Simulation summary

With PET-OMAD-S (machine-learned potential), we obtain for ZnCd3Te4 (Pm-3m) an enthalpy of formation of -0.22 eV per atom.
Calculations on an aluminum-for-copper substitution in monoclinic CuBr2 (copper dibromide) (C2/m) (25% Al doping, -0.8% biaxial strain in the (001) plane) with PBE+D3(BJ) (remark: doubtful: the average over energy may be far from the value at the Fermi level itself, and can even change the other way) yield a N(E) within ~0.4 eV of EF of 0.523 states/eV per atom.
With DFT (PBE), we obtain for tetragonal Ga2AlPAs2 (I-4m2) (ε_biaxial = +2%, strain plane (001) in the ordered-cell basis) an a-axis lattice constant of 4.085 Å and a unit cell dimension c of 16.66 Å.
Calculations on a 2D sheet of rhombohedral ScSbSeTe2 (R3m) (3 monolayers) with PBE+D3(BJ) yield an energy of cleavage of 0.81 J m-2.
With DFT (PBE), we obtain for the (001) surface of monoclinic Ni3Al4 (C2/m) (13.7 Å slab) a ⟨dNN⟩ of 2.403 Å, a separation of the film's two opposite outermost atomic planes of 12.08 Å and a separation of the closest pair of atoms of 2.354 Å.
With DFT (PBE), we obtain for N substituting for O in cubic SrZrO3 (Pm-3m) (4.17% N) an a-axis lattice constant of 4.179 Å, a mean distance between the dopant and its 2 nearest neighbours of 2.082 Å and a relative change in volume per atom of 0.502 %.
With DFT (r2SCAN), we obtain for a neutral B vacancy (site 2 of 3) in hP12-WB2 (P63/mmc) (48-atom cell) a N(E) within ~0.4 eV of EF of 0.267 states/eV per atom.
With PET-OMAD-S+D3(BJ) (machine-learned potential), we obtain for triclinic Se2S7 (P1) a compression modulus of 25 GPa.